Calculated properties

| crystal | symmetry | system | method | remark | result | observed |
|---|---|---|---|---|---|---|
| SrLaAuGe | #216 | neutral nitrogen interstitial (Nᵢ), periodic cell with 32 atoms | r2SCAN+D3(BJ)+SOC | - | density of states within about 0.4 eV of the Fermi level 0.277 states/eV per atom | - |
| α-ferrous sulfate | - | - | DFT-PBEsol | doubtful: it relaxed to a cell whose proportions differ from the given one's by over 8% | density of states within about 0.4 eV of the Fermi level 0.454 states/eV per atom; spin polarisation near the Fermi level -100 %; largest spin moment on one atom 3.465 μB | ordered moment 4.1 μB (orthorhombic, for Fe, 4.2 K) |
| NiZrGeAs | P4/nmm | (100) surface, 5.6 Å film | r2SCAN+rVV10 | - | work function 4.55 eV | - |
| LiInSi₂O₆ | #15 | - | SevenNet-0 (machine-learned potential) | - | formation energy -2.45 eV/atom | - |